Simulation summary

Within PBE+D3(BJ), BiSbSe₂Te (R3m, rhombohedral) is found to have a lowest Γ-point phonon frequency excluding acoustic modes (imaginary reported as negative) of 45.50 cm-1.
Within RPBE, ZB indium phosphide is found to have a calculated smallest direct gap of 0.440 eV. When it is measured, the band gap is 1.29 eV (zinc-blende).